First-principles data

Crystal; System; Method; Remark; Log10 of the uptake rate on TiN(100) over that on SiO2 (150 °C)
bare TiN(100) vs. a-SiO2, σ(OH) = 4.1 nm⁻²; "initial uptake of tricarbonyl(cycloheptatriene)molybdenum after the inhibitor butanal (100 Pa; a layer with a one-molecule gap in each cell wherever it stays), p_precursor = 10 Pa"; transition-state theory on r2SCAN+rVV10 (no better than guessing on published processes); "this method missed its lab check on sticking probabilities; first steps on ideal surfaces, not a film's selectivity; one patch of a glass that a learned potential made; the slab has a lower form; this approach missed its lab check on selectivity; uptake on SiO2 may be too low; uptake on TiN(100) is rough"; -15.4